Simulation summary

Task: estimate the r²SCAN result for a (100)-oriented surface of Pt3Sc2Si2 (space group Pbam) (Pt termination above Sc).
Answer: change in distance of the outermost Pt atoms from the slab midplane on relaxation -0.32 Å

Task: estimate the r²SCAN result for the (101) surface of rutile MgF2 (space group P42/mnm) (ending in F over Mg).
Answer: change in distance of the outermost F atoms from the slab midplane on relaxation -0.04 Å

Q: What does r2SCAN+rVV10 give for the (001) surface of BaLa2S4 (space group Pnma) (ending in S over S and Ba)?
A: The change in distance of the outermost S atoms from the slab midplane on relaxation is -0.18 Å.

Task: estimate the r2SCAN+rVV10 result for a (0001)-oriented surface of tetradymite (Bi2Te2S) (Te termination above Bi).
Answer: change in distance of the outermost Te atoms from the slab midplane on relaxation -0.01 Å